Calculated properties

crystal & symmetry & theory & result \\
\hline
BiSF & P3m1 & r²SCAN+rVV10 & Vzz at the Bi nucleus -16.6 ×10²¹ V/m²; electric field gradient asymmetry η at the bismuth nucleus 0.00; magnitude of the Bi quadrupole coupling constant 169 MHz; maximum bismuth nuclear quadrupole resonance (NQR) frequency 28.2 MHz; Vzz at the S nucleus -4.48 ×10²¹ V/m²; electric field gradient asymmetry η at the sulfur nucleus 0.00 \\
AgCrMo2O8 & P-3m1 & r²SCAN+U & Vzz at the Ag nucleus -6.59 ×10²¹ V/m²; electric field gradient asymmetry η at the silver nucleus 0.00; Vzz at the Cr nucleus -0.23 ×10²¹ V/m²; electric field gradient asymmetry η at the chromium nucleus 0.24; magnitude of the Cr quadrupole coupling constant 0.841 MHz; maximum chromium nuclear quadrupole resonance (NQR) frequency 0.424 MHz \\
NaMn(SeO4)2 & C2/m & r2SCAN meta-GGA & Vzz at the Na nucleus -1.05 ×10²¹ V/m²; electric field gradient asymmetry η at the sodium nucleus 0.45; magnitude of the Na quadrupole coupling constant 2.63 MHz; maximum sodium nuclear quadrupole resonance (NQR) frequency 1.36 MHz; Vzz at the Mn nucleus 5.94 ×10²¹ V/m²; electric field gradient asymmetry η at the manganese nucleus 0.11 \\
AgMnP2O7 & P2_1/c & r²SCAN+U & Vzz at the Ag nucleus -7.17 ×10²¹ V/m²; electric field gradient asymmetry η at the silver nucleus 0.12; Vzz at the Mn nucleus -5.40 ×10²¹ V/m²; electric field gradient asymmetry η at the manganese nucleus 0.66; magnitude of the Mn quadrupole coupling constant 43.1 MHz; maximum manganese nuclear quadrupole resonance (NQR) frequency 12.1 MHz \\
CeCuOS & P4/nmm & r2SCAN meta-GGA & Vzz at the Cu nucleus 0.70 ×10²¹ V/m²; electric field gradient asymmetry η at the copper nucleus 0.20; magnitude of the Cu quadrupole coupling constant 3.70 MHz; maximum copper nuclear quadrupole resonance (NQR) frequency 1.86 MHz; Vzz at the O nucleus 0.89 ×10²¹ V/m²; electric field gradient asymmetry η at the oxygen nucleus 0.50 \\
Ba2NbWN5 & Cmc2_1 & r2SCAN meta-GGA & Vzz at the Nb nucleus 8.03 ×10²¹ V/m²; electric field gradient asymmetry η at the niobium nucleus 0.90; magnitude of the Nb quadrupole coupling constant 62.1 MHz; maximum niobium nuclear quadrupole resonance (NQR) frequency 9.64 MHz; Vzz at the W nucleus -22.1 ×10²¹ V/m²; electric field gradient asymmetry η at the tungsten nucleus 0.52 \\
La6Sb2PTe3 & C2/m & r²SCAN+rVV10 & Vzz at the Sb nucleus 1.71 ×10²¹ V/m²; electric field gradient asymmetry η at the antimony nucleus 0.27; magnitude of the Sb quadrupole coupling constant 22.4 MHz; maximum antimony nuclear quadrupole resonance (NQR) frequency 6.62 MHz; Vzz at the P nucleus -0.71 ×10²¹ V/m²; electric field gradient asymmetry η at the phosphorus nucleus 0.39 \\
Sc6TeSe2S3 & C2/m & r2SCAN meta-GGA & Vzz at the Te nucleus 4.83 ×10²¹ V/m²; electric field gradient asymmetry η at the tellurium nucleus 0.33; Vzz at the Se nucleus 3.88 ×10²¹ V/m²; electric field gradient asymmetry η at the selenium nucleus 0.20 \\
MgV3O6 & P1 & r²SCAN+U & Vzz at the Mg nucleus 3.02 ×10²¹ V/m²; electric field gradient asymmetry η at the magnesium nucleus 0.67; magnitude of the Mg quadrupole coupling constant 14.5 MHz; maximum magnesium nuclear quadrupole resonance (NQR) frequency 4.06 MHz \\
BaMgCdCl6 & P-31c & r²SCAN+rVV10 & Vzz at the Ba nucleus -2.48 ×10²¹ V/m²; electric field gradient asymmetry η at the barium nucleus 0.00; magnitude of the Ba quadrupole coupling constant 14.1 MHz; maximum barium nuclear quadrupole resonance (NQR) frequency 7.07 MHz; Vzz at the Mg nucleus -0.072 ×10²¹ V/m²; electric field gradient asymmetry η at the magnesium nucleus 0.00 \\
Y3Ag4ScS8 & R-3m & r²SCAN+rVV10 & Vzz at the Y nucleus 2.91 ×10²¹ V/m²; electric field gradient asymmetry η at the yttrium nucleus 0.08; Vzz at the Sc nucleus 0.66 ×10²¹ V/m²; electric field gradient asymmetry η at the scandium nucleus 0.00; magnitude of the Sc quadrupole coupling constant 3.52 MHz; maximum scandium nuclear quadrupole resonance (NQR) frequency 0.754 MHz \\
Mg2Pd2InGa & Pmc21 & r2SCAN meta-GGA & Vzz at the In nucleus -4.14 ×10²¹ V/m²; electric field gradient asymmetry η at the indium nucleus 0.42; magnitude of the In quadrupole coupling constant 77.3 MHz; maximum indium nuclear quadrupole resonance (NQR) frequency 12.7 MHz; Vzz at the Ga nucleus 4.64 ×10²¹ V/m²; electric field gradient asymmetry η at the gallium nucleus 0.89 \\
Cd2P6O17 & P2_1/c & r2SCAN meta-GGA & Vzz at the Cd nucleus -6.40 ×10²¹ V/m²; electric field gradient asymmetry η at the cadmium nucleus 0.53 \\
GaMoF6 & R-3 & r²SCAN+U & Vzz at the Ga nucleus -0.56 ×10²¹ V/m²; electric field gradient asymmetry η at the gallium nucleus 0.00; magnitude of the Ga quadrupole coupling constant 2.30 MHz; maximum gallium nuclear quadrupole resonance (NQR) frequency 1.15 MHz; Vzz at the Mo nucleus -0.71 ×10²¹ V/m²; electric field gradient asymmetry η at the molybdenum nucleus 0.00 \\
NbSeCl & R3m & r²SCAN+rVV10 & Vzz at the Cl nucleus 0.102 ×10²¹ V/m²; electric field gradient asymmetry η at the chlorine nucleus 0.00; magnitude of the Cl quadrupole coupling constant 0.201 MHz; maximum chlorine nuclear quadrupole resonance (NQR) frequency 0.100 MHz \\
Ca5Ge2Si & I4/mcm & r2SCAN meta-GGA & Vzz at the Ge nucleus 11.3 ×10²¹ V/m²; electric field gradient asymmetry η at the germanium nucleus 0.35; magnitude of the Ge quadrupole coupling constant 53.7 MHz; maximum germanium nuclear quadrupole resonance (NQR) frequency 8.86 MHz; Vzz at the Si nucleus -0.62 ×10²¹ V/m²; electric field gradient asymmetry η at the silicon nucleus 0.00 \\
SmPd2Si & Pnma & r2SCAN meta-GGA & Vzz at the Pd nucleus -7.16 ×10²¹ V/m²; electric field gradient asymmetry η at the palladium nucleus 0.76; magnitude of the Pd quadrupole coupling constant 114 MHz; maximum palladium nuclear quadrupole resonance (NQR) frequency 31.4 MHz; Vzz at the Si nucleus 1.89 ×10²¹ V/m²; electric field gradient asymmetry η at the silicon nucleus 0.90 \\
NbMn2Al5 & I4/mmm & r2SCAN meta-GGA & Vzz at the Nb nucleus -2.67 ×10²¹ V/m²; electric field gradient asymmetry η at the niobium nucleus 0.00; magnitude of the Nb quadrupole coupling constant 20.6 MHz; maximum niobium nuclear quadrupole resonance (NQR) frequency 3.44 MHz; Vzz at the Mn nucleus 4.12 ×10²¹ V/m²; electric field gradient asymmetry η at the manganese nucleus 0.00 \\
Y2PtSn & P2_1/m & r2SCAN meta-GGA & Vzz at the Sn nucleus -5.61 ×10²¹ V/m²; electric field gradient asymmetry η at the tin nucleus 0.63 \\
zirconium pentatelluride (ZrTe5) & Cm & r²SCAN+rVV10 & Vzz at the Zr nucleus -3.48 ×10²¹ V/m²; electric field gradient asymmetry η at the zirconium nucleus 0.65; magnitude of the Zr quadrupole coupling constant 14.8 MHz; maximum zirconium nuclear quadrupole resonance (NQR) frequency 4.16 MHz \\
AgCu2SbSe4 & I-42m & r2SCAN meta-GGA & Vzz at the Sb nucleus 0.16 ×10²¹ V/m²; electric field gradient asymmetry η at the antimony nucleus 0.00; magnitude of the Sb quadrupole coupling constant 2.16 MHz; maximum antimony nuclear quadrupole resonance (NQR) frequency 0.649 MHz; Vzz at the Se nucleus 36.8 ×10²¹ V/m²; electric field gradient asymmetry η at the selenium nucleus 0.07 \\
Ti3CSbN & P-3m1 & r2SCAN meta-GGA & Vzz at the C nucleus 0.38 ×10²¹ V/m²; electric field gradient asymmetry η at the carbon nucleus 0.00; Vzz at the Sb nucleus -24.1 ×10²¹ V/m²; electric field gradient asymmetry η at the antimony nucleus 0.00; magnitude of the Sb quadrupole coupling constant 317 MHz; maximum antimony nuclear quadrupole resonance (NQR) frequency 95.0 MHz \\
CsRb2SrBr5 & Immm & r²SCAN+rVV10 & Vzz at the Cs nucleus -2.61 ×10²¹ V/m²; electric field gradient asymmetry η at the cesium nucleus 0.99; magnitude of the Cs quadrupole coupling constant 0.217 MHz; maximum cesium nuclear quadrupole resonance (NQR) frequency 0.042 MHz; Vzz at the Rb nucleus -2.84 ×10²¹ V/m²; electric field gradient asymmetry η at the rubidium nucleus 0.28 \\
Cs2PoF6 & P-3m1 & r2SCAN meta-GGA & Vzz at the F nucleus 7.42 ×10²¹ V/m²; electric field gradient asymmetry η at the fluorine nucleus 0.07 \\